Computed values

According to DFT (PBEsol), CeRhZn2In3 in P-4m2 has a magnetic moment of 0.08 Bohr magnetons per atom.
At the PBE+U level, NaCrO2 in C2/m (+3% biaxial strain in the (001) plane, other dimensions held) shows a magnetic moment of 0.00 Bohr magnetons per atom.
According to PBE+U, NaVMo2O8 in C2/c has a magnetic moment of 0.00 Bohr magnetons per atom.
According to DFT (PBE), Fe2CoPtB2 in Cm has a magnetic moment of 0.93 Bohr magnetons per atom.
At the hybrid DFT (HSE06) level, VSnTe4 in P3m1 (spins alternating (10-10) planes) shows a magnetic moment of 0.00 Bohr magnetons per atom.
At the WC level, MnVAsSb in P3m1 shows a magnetic moment of 0.87 Bohr magnetons per atom.
According to DFT (LDA), CaCrMoO6 in P312 (on the lattice of CaTiMoO6) has a magnetic moment of 0.22 Bohr magnetons per atom.
At the PW91 level, Fe4STe3 in P4mm shows a magnetic moment of 0.56 Bohr magnetons per atom.
At the DFT (PBEsol) level, CrTiCN in R3m (-3% biaxial strain in the (0001) plane) (remark: doubtful) shows a magnetic moment of 0.16 Bohr magnetons per atom.
According to PBE+U, Ba3Ti4V2O15 in C2 has a magnetic moment of 0.08 Bohr magnetons per atom.
At the DFT (PBEsol) level, CuZr in Pm-3m (-3% biaxial strain in the (111) plane) shows a magnetic moment of 0.00 Bohr magnetons per atom.
At the DFT (PBEsol) level, FeCoNi2 in R3m (at 1.5 GPa) shows a magnetic moment of 1.42 Bohr magnetons per atom.